Task: estimate the PBE result for NaInO [F-43m].
Answer: volume 19 A^3/atom

Q: What does PBEsol give for ordered CdS0.5Se0.5 [P4/mmm] (uniaxial strain ε = +1.6% along [001])?
A: The strain energy E_s is 1.576 meV per atom and the axial stress under uniaxial loading (tensile positive) is 1.648 GPa.

Task: estimate the PBEsol result for β-SiC (remark: doubtful: it includes the strain energy of another functional's geometry).
Answer: structural energy difference relative to the Cm form -718.7 meV per atom

Q: What does PBEsol give for CdAl4 [R-3m] (uniaxial strain ε = +1% along [11-20])?
A: The volume is 17 A^3/atom.

Q: What does MACE-MPA-0 (machine-learned potential) give for YNbO4 [Cmmm]?
A: The formation energy per atom is -3.1 eV per atom.

Task: estimate the PBEsol result for gamma-CuBr [F-43m] ((001)-plane biaxial strain: +3%, cell clamped out of plane).
Answer: avg. NN distance r_NN 2.469 Å, minimum distance from Br to its nearest neighbors 2.469 Å and longest Br bond length in the first coordination shell 2.469 Å

Q: What does PBE give for TaCr5N6 [P-6m2] (ε_biax = -1.5% in the (0001) plane)?
A: The cell parameter a is 2.705 Å, the c-axis length is 15.94 Å, the ρ_calc is 8.630 g/cc, the avg. NN distance r_NN is 2.035 Å, the minimum distance from Ta to its nearest neighbors is 2.182 Å and the longest Ta bond length in the first coordination shell is 2.182 Å.

Task: estimate the PET-OMAD-S (machine-learned potential) result for V3CB2 [Amm2] (remark: without LO-TO splitting).
Answer: highest-frequency Γ mode without LO–TO splitting 1119 cm^-1

Task: estimate the HSE06@PBE result for Ga6Al2NP7 [Pm].
Answer: theoretical smallest direct gap 1.450 eV

Task: estimate the WC result for Fe2Co4InAl [R-3m].
Answer: theoretical VBM–CBM gap 0.0 eV

Task: estimate the WC result for Ta2O5 [Cm].
Answer: conduction-band effective mass 2.51 m0

Task: estimate the PBEsol+D3(BJ)-ATM result for NaMgP [P4/nmm].
Answer: volume 20 A^3/atom

Q: What does PBEsol give for A15 V3Si [Pm-3n]?
A: The ρ_calc is 5.924 g/cc, the avg. NN distance r_NN is 2.401 Å, the cell parameter a is 4.664 Å and the mean distance between the vanadium site and the 14 closest atoms is 2.710 Å.
When it is measured, the density is 5.67 g/cm³ (X-ray) and a = 4.725 Å (cubic, single crystal, 293 K, plastically deformed under 10%, 24.9 at% Si, Kossel X-ray diffraction).

Task: estimate the PBE result for BaZnAsF [P4/nmm] (same cell size and shape as BaZnPF).
Answer: conduction-band effective mass 0.22 m0

Task: estimate the CHGNet 0.3.0+D3(BJ) (machine-learned potential) result for Y2O2Te [I4/mmm] (ε_biax = +2% in the (001) plane).
Answer: strain energy E_s 7.481 meV per atom and mean biaxial stress (tension positive) 3.129 GPa

Task: estimate the LDA result for La2AuCoSb4 [P-4m2] (ε_biax = -0.75% in the (001) plane).
Answer: cell parameter a 4.308 Å, c-axis length 10.29 Å, ρ_calc 8.872 g/cc, avg. NN distance r_NN 2.902 Å, minimum distance from Sb to its nearest neighbors 2.679 Å and longest Sb bond length in the first coordination shell 3.343 Å